Simulation summary

initially bare Cu2O(111), after adsorbing 0.8 HBr per nm², 1.24 nm² cell; r2SCAN+rVV10 (remark: a rebuilt layer, which a real surface needn't reach; from a provisional projection; its electronic state is in doubt); ICOHP(Br-Cu), mean for added Br bonded to 2 Cu: -2.21 eV; average Br–Cu ICOBI of added Br atoms coordinated to 2 Cu: 0.36